First-principles data

formula & symmetry & case & theory & result \\
\hline
Ti4AgAl5 & P4/mmm, #123 & uniaxial strain ε = +0.8% along [001] & r2SCAN meta-GGA & electronic density of states near the Fermi level (within about 0.2 eV) 0.652 states/eV per atom; total energy per atom referenced to zero strain 0.328 meV atom⁻¹; uniaxial stress (tension positive) 0.890 GPa \\
ordered Hg0.4Mg0.6Te & R3m, #160 & - & HSE06 hybrid DFT & ΔH_f -0.73 eV per atom \\